Calculated properties

r2SCAN+rVV10 gives CsYBr3 [P6_3/mmc, no. 194] a formation energy of -1.9 eV per atom.